Calculated properties

[optB86b-vdW] SnSSe/ZrSe₂ heterobilayer (SnSSe on top, ordered S-Sn-Se from the bottom) under interlayer sliding from AbC AbC to AbC BcA stacking, sites lettered from the bottom, anions in capitals, strained to a common lattice (remark: not checked against measurements; rough, as the gap is nearly or fully closed): change in the vacuum-to-vacuum electric potential difference, top minus bottom = -8.3 mV, magnitude of ΔP_2D/2 on switching (out-of-plane dipole per unit area) = 0.037 pC/m
[HSE06-D3(BJ) on r2SCAN+rVV10 geometries] a bilayer of MoSiGeN4 (N-Si-N-Mo-N-Ge-N from the bottom) sliding from AbBcBbA BaAcAaB to AbBcBbA CbBaBbC stacking, sites lettered from the bottom, anions in capitals (remark: not checked against measurements): change in the vacuum-to-vacuum electric potential difference, top minus bottom = 86.7 mV, magnitude of ΔP_2D/2 on switching (out-of-plane dipole per unit area) = 0.384 pC/m
[HSE06-D3(BJ) on r2SCAN+rVV10 geometries] a bilayer of α-In2Se3-type In2S3 (fourfold side up) on α-In2Se3-type In2S3 (fourfold side down) sliding from AbBcA BaCcB to AbBcA CbAaC stacking, at +2% biaxial strain, sites lettered from the bottom, anions in capitals (remark: not checked against measurements): change in the vacuum-to-vacuum electric potential difference, top minus bottom = 42.6 mV, magnitude of ΔP_2D/2 on switching (out-of-plane dipole per unit area) = 0.189 pC/m
[LDA] bilayer of boron phosphide on MoSSe (S-Mo-Se from the bottom) sliding from AbA Bc to AbA Ca stacking, sites lettered from the bottom, anions in capitals, strained to a common lattice (remark: not checked against measurements; only one of the two stackings is stable, so it can't switch): change in the vacuum-to-vacuum electric potential difference, top minus bottom = 34.0 mV, magnitude of ΔP_2D/2 on switching (out-of-plane dipole per unit area) = 0.151 pC/m
[r2SCAN+rVV10] parallel bilayer of H-WTe2 on ZrS2 sliding from AbC AbA to AbC BcB stacking, sites lettered from the bottom, anions in capitals, strained to a common lattice (remark: not checked against measurements; rough, as the gap is nearly or fully closed): change in the vacuum-to-vacuum electric potential difference, top minus bottom = -21.0 mV, magnitude of ΔP_2D/2 on switching (out-of-plane dipole per unit area) = 0.093 pC/m, interlayer binding energy (in AbC AbA stacking) = 20.12 meV/Å², sliding barrier (out of AbC AbA stacking) = 21.02 meV per unit cell, sliding barrier per area (out of AbC AbA stacking) = 1.869 meV/Å², sliding barrier (out of AbC BcB stacking) = 10.14 meV per unit cell